Simulation summary

- Ba7F8In2Se6 in #12: r2SCAN + spin-orbit coupling undoped Seebeck coefficient (900 K) -772 μV/K
- Dy2S3 in Pnma, at 300 K: r2SCAN median speed (heat carriers along the best direction) 1.6 km/s, median lifetime (heat carriers along the best direction) 7.1 ps
- Ca3(BO3)2 in R-3c: r2SCAN rms displacement along one axis at 298 K (Ca) 0.088 Å, rms displacement along one axis at 298 K (B) 0.084 Å, rms displacement along one axis at 298 K (O) 0.100 Å
- AgHoTe2 in #113: r2SCAN + spin-orbit coupling (remark: The undoped crystal's own electrons and holes change the coefficient by 10 μV/K or more up to 10¹⁸ per cm³ at 900 K, and the second set's often at heavier doping and lower temperature too. Those values hang on the gap, and on giving electrons and holes the same relaxation time. r2SCAN usually makes a gap too narrow. In the DFT code and without spin-orbit coupling, HSE06 gives these bands a gap of 1.42 eV) undoped Seebeck coefficient (600 K) 127 μV/K, undoped Seebeck coefficient (900 K) 64 μV/K
- CdMg3Se4 in #215, free carriers (electrons): r2SCAN + spin-orbit coupling Seebeck coefficient at 600 K (doping 1e+18 per cm³) -377 μV/K, Seebeck coefficient at 600 K (doping 1e+19 per cm³) -190 μV/K, Seebeck coefficient at 600 K (doping 1e+20 per cm³) -60 μV/K
- AsBa2NZn in #11: r2SCAN+rVV10 rms displacement at 298 K (Ba, a) 0.104 Å, rms displacement at 298 K (Ba, b) 0.100 Å, rms displacement at 298 K (Ba, c) 0.100 Å, rms displacement at 298 K (Zn, a) 0.093 Å, rms displacement at 298 K (Zn, b) 0.101 Å, rms displacement at 298 K (Zn, c) 0.108 Å
- F6Rb2Tc in #164, 300 K: r2SCAN lattice thermal conductivity (a) 1.2 W/(m K), lattice thermal conductivity (b) 1.2 W/(m K), lattice thermal conductivity (c) 0.99 W/(m K)
- YRh4Si2 in Pnma: PBEsol plasma energy 2.2 eV, root mean square Fermi speed 0.26 ×10⁶ m/s, states of both spins at Fermi level 0.38 per eV per atom, electron phonon coupling lambda 0.27, transport electron phonon coupling 0.26, phonon energy below which half of the transport coupling lies 15 meV
- AlP3Si in #62: r2SCAN rms displacement along one axis at 298 K (Al) 0.086 Å, rms displacement along one axis at 298 K (Si) 0.074 Å, rms displacement along one axis at 298 K (P) 0.072 Å
- F10NbSb in #2, free carriers (electrons): HSE06 + spin-orbit coupling (remark: The electrons are so heavy that they may hop rather than move in bands, which the calculation assumes) highest power factor over relaxation time (300 K) 2.4 ×10¹⁰ W/(m K² s), highest power factor over relaxation time (600 K) 1.5 ×10¹⁰ W/(m K² s), highest power factor over relaxation time (900 K) 1.1 ×10¹⁰ W/(m K² s)
- RbTe2Y in #194, 300 K: r2SCAN+rVV10 lattice thermal conductivity 2.7 W/(m K), isotopically pure lattice thermal conductivity 2.8 W/(m K), lattice thermal conductivity in 100 nm grains 2.0 W/(m K), lattice thermal diffusivity 2.5 mm²/s, isochoric heat capacity 1.10 MJ/(m³ K), heat capacity weighted anharmonic linewidth percent of frequency 1.4
- permingeatite (Cu3SbSe4): PBEsol + spin-orbit coupling electron phonon coupling lambda 0.27, three lowest branches share of lambda 25 %, superconducting temperature 0.00 K, superconducting temperature anisotropic 0.00 K, Sommerfeld coefficient with phonon enhancement 7.2 mJ/(K² mol of formula units), states of both spins at Fermi level 0.30 per eV per atom
- Ir2S4Zn in #227, free carriers (electrons): HSE06 + spin-orbit coupling Seebeck coefficient at 600 K (doping 1e+18 per cm³) -677 μV/K, Seebeck coefficient at 600 K (doping 1e+19 per cm³) -479 μV/K, Seebeck coefficient at 600 K (doping 1e+20 per cm³) -288 μV/K, Seebeck coefficient at 600 K (doping 1e+21 per cm³) -130 μV/K
- SSn in #63: r2SCAN + spin-orbit coupling (remark: The undoped crystal's own electrons and holes change the coefficient by 10 μV/K or more up to 10¹⁹ per cm³ at 900 K, and the second set's often at heavier doping and lower temperature too. Those values hang on the gap, and on giving electrons and holes the same relaxation time. r2SCAN usually makes a gap too narrow. HSE06 gives these bands a gap of 1.31 eV) undoped conductivity over relaxation time (600 K) 0.0013 ×10¹⁸ per Ω m s, undoped conductivity over relaxation time (900 K) 0.043 ×10¹⁸ per Ω m s
- BaO7Si2V in #63, 600 K: r2SCAN+U frequency below which heat is carried in 100 nm grains (50%) 86 cm-1, frequency below which heat is carried in 100 nm grains (90%) 461 cm-1
- CaGa2As2 in P63/mmc: r2SCAN + spin-orbit coupling (remark: The undoped crystal's own electrons and holes change the coefficient by 10 μV/K or more up to 10¹⁸ per cm³ at 600 K and up to 10¹⁹ at 900 K, and the second set's often at heavier doping and lower temperature too. Those values hang on the gap, and on giving electrons and holes the same relaxation time. r2SCAN usually makes a gap too narrow. HSE06 gives these bands a gap of 0.47 eV) undoped Seebeck coefficient with scattering by density of states (300 K) 381 μV/K, undoped Seebeck coefficient with scattering by density of states (600 K) 206 μV/K, undoped Seebeck coefficient with scattering by density of states (900 K) 152 μV/K